The point defect Mo_i in Al7ScN8 (Cm, #8) (chemically ordered alloy) was studied in DFT-r2SCAN, where its shortest Mo–N bond length, q = -1 equals 2.19 Å.